Simulation summary

non-crystalline HfO$_2$ with 6.7 surface OH groups per square nanometer, reaction O-H* + HfCp(NMe2)3 → O-Hf(C5H5)(NMe2)2* + HNMe2 (HfCp(NMe2)3 = (cyclopentadienyl)tris(dimethylamido)hafnium) at a full inhibitor layer of pyrrole (bound by pyrrole + OH* → C4H4N* + H2O; 3.3 per nm²), less one molecule per cell,, A = 1.19 nm², P = 10 Pa
functional: transition-state theory on ωB97M-V//r2SCAN+rVV10
remark: not checked against measurements; an unconfirmed saddle; one patch of a glass that a learned potential made; with estimated vibrations
base-10 logarithm of the unimolecular rate constant from the adsorbed state in s⁻¹ at 250 °C: -3.2

H–H bond cleavage (H$_2$* → 2 H*) on Ru(10$\bar{1}$5) at a Cp precoverage of 2.4 per nm², 1.69 nm² surface supercell
functional: rev-vdW-DF2
remark: not checked against measurements; the search may have missed a lower arrangement of the layer
reaction energy relative to isolated adsorbed species, without coadsorbate interactions: -0.65 eV

a-In–Ga–Zn–O with cation ratio In:Ga:Zn = 3:1:2, O atom (bonded to 2 In, 1 Ga and 1 Zn at 1.84 to 2.60 Å), no defects, quench #4
functional: LAK on r2SCAN geometries
remark: such values missed their lab check; a learned potential made the glass
¹⁷O quadrupole coupling C_Q (eQV_zz/h): 4.04 MHz

SH⁻ + Ta(SH)$_3$ fragmentation channel in DEA to gaseous Ta(SH)$_4$
functional: B2GP-PLYP-D3(BJ)//ωB97X-D3(BJ)
remark: not checked against measurements; a ground state's spin is unsure
minimum energy thermochemically required for the reaction at 0 K: 1.59 eV

tetragonal (P42/nmc) Hf0.5Zr0.5O2 with La on 6.25% of the cation sites and compensating vacancies on 1.56% of the O sites, clamped to the polar phase's (111) plane at +1% biaxial strain, in its own lowest orientation, one quasi-random Hf15Zr15La2O63 cell
functional: r2SCAN+rVV10
remark: the tetragonal cell is distorted, and is tetragonal only on average
ρ: 8.048 g/cm3
effective polar phonon frequency ω$_{eff}$: 238 cm^-1

amorphous InGaZnO4 of low density (5.53 g/cm³), O atom (bonded to 2 Ga and 1 Zn; 2.57 Å from the defect) at an O vacancy holding one H (charge +1; as H on metal; the missing O was bonded to 1 Ga and 2 Zn; nearest metals Ga at 1.7 Å, Zn at 2.0 Å, Ga at 3.0 Å, Zn at 3.1 Å and Ga at 3.7 Å)
functional: HSE06 on r2SCAN geometries
remark: such values missed their lab check; a learned potential made the glass; the sign means little, as η is near 1
¹⁷O quadrupole coupling C_Q (eQV_zz/h): 4.53 MHz

sapphire (Al$_2$O$_3$), point defect Ni$_{i}$, ground-state configuration in each charge state
functional: DFT (r2SCAN)
remark: the supercell may bias an open shell's anisotropy; not checked against measurements
sensitivity of the defect formation energy to biaxial tensile strain in the (001) plane, charge state +1, electron chemical potential at the VBM: -105 meV/%
rate of change of the formation energy with uniaxial-stress tensile strain along [100], q = +1, Fermi energy at the valence band edge, lowest value over orientations: -65 meV/%
upper limit over orientations of the formation energy vs. tensile strain slope, uniaxial stress along [100], charge +1, Fermi energy at the valence band edge: -21 meV/%

a-In–Ga–Zn–O with cation ratio In:Ga:Zn = 1:1:2, Ga atom (bonded to 4 O; 3.56 Å from the defect) at an O vacancy holding two H (charge +2; as one H on metal and a hydroxyl; the missing O was bonded to 1 In, 1 Ga and 2 Zn; nearest metals In at 2.0 Å, Zn at 2.2 Å, Zn at 2.4 Å, Ga at 2.6 Å and Zn at 3.5 Å)
functional: DFT (r2SCAN)
remark: not checked against measurements; a learned potential made the glass; includes a lasting rearrangement of the glass; without the cell's charged background, about 0.2 eV higher per unit of positive charge; with the core hole its sign may differ
Ga 1s BE shift (initial state only) vs. mean Ga BE of the defect-free film: 0.49 eV
defect-induced initial-state shift in the Ga 1s binding energy of the same atom: -0.08 eV

NbSi$_2$ (P6$_2$22), random distribution of Si on the Nb sublattice, c = 12.2/100 per lattice site, or 37% relative to Nb sites only
functional: r2SCAN on PBEsol geometries
remark: the lattice partly rebuilt itself on relaxing
approx. Nb share of PDOS(E$_F$): 61 %
approx. Si share of PDOS(E$_F$): 39 %

4H-SiC, (H$_{i}$–N$_{C}$) defect complex, at a cubic (k) C lattice site, total spin moment 1 μB in the +1 charge state and 0 μB in the 0 charge state
functional: HISS + one-dimensional multiphonon theory with HSE06 coupling
remark: one charge is never the lowest (negative U); such values missed their lab check badly, and real capture can be far faster
hole trapping cross-section at 300 K, direct multiphonon mechanism, trap charge 0 before capture: 5.5e-15 cm²

bare Mo(110), MoO2Br2 adsorbed on a full inhibitor layer of aniline (bound by aniline → C6H6N* + ½ H2; 2.6 per nm²), less one molecule per cell,, 1.54 nm² cell
functional: optB88-vdW//r2SCAN+rVV10
remark: not checked against measurements; its electronic state is in doubt
molecular ΔE$_{ads}$ (negative for binding): -5.17 eV

the aqueous cleavage of the Si-N bond of Si(CH3)(NH2)2-NHSiH3 (a cluster model of SiCN) by HF with H3O⁺, 3 further explicit waters, etchant at 1 mol/L, its parts already together, an alternative to the lowest path found, associative path
functional: ωB97M-V/SMD//B3LYP-D4
remark: this method missed its lab check; ωB97M-V's Si-N barriers are far below those from measured etch rates
Gibbs free energy barrier at 25 °C (largest rise from the reactants or any preceding minimum): 40.4 kJ/mol